Computed values

1. cubic spinel ZnGa₂O₄, neutral gallium vacancy defect (Vac_{Ga}), 28-atom simulation cell: revPBE+D3 net spin magnetisation per cell 3 Bohr magnetons, maximum atom-resolved spin moment 0.446 Bohr magnetons
2. B1 RbCl, neutral rubidium self-interstitial (Rbᵢ), 32-atom simulation cell: DFT-HSE06 (remark: doubtful) net spin magnetisation per cell 0.990 Bohr magnetons